compound	symmetry	case	theory	result
TaPtCoAl	P4mm	-	PBEsol+DMFT	largest persistent d-electron local moment in the paramagnet 0.246 μ_B; largest instantaneous d-shell magnetic moment 1.401 μ_B; quasiparticle mass enhancement factor m*/m_b 1.303
FeNi2MgN	P4/mmm	-	PBEsol+DMFT	largest persistent d-electron local moment in the paramagnet 1.953 μ_B; largest instantaneous d-shell magnetic moment 2.344 μ_B
MnP-type PdSi	-	-	PBEsol+DMFT	largest persistent d-electron local moment in the paramagnet 0.030 μ_B; largest instantaneous d-shell magnetic moment 0.779 μ_B; quasiparticle mass enhancement factor m*/m_b 1.013
V2Mn3Al	Cmmm	-0.8% uniaxial strain along [100]	PBEsol+DMFT	largest persistent d-electron local moment in the paramagnet 1.071 μ_B; largest instantaneous d-shell magnetic moment 2.263 μ_B; quasiparticle mass enhancement factor m*/m_b 2.157